Calculated properties

DFT-r2SCAN run on interstitial H near the interface of SiO2 on the polar faces of 4H-SiC, 4.1 Å into the amorphous SiO2 from interface 2, the C face, (000-1), of 4H-SiC against SiO2, bonded to 1 O at charge +1, bonded to 1 Si at charge -1 (remark: one site in one model; the same calculation in HSE06 missed its lab check) finished: Fermi level above the 4H-SiC VBM at which charge states +1 and -1 have equal formation energy = 2.47 eV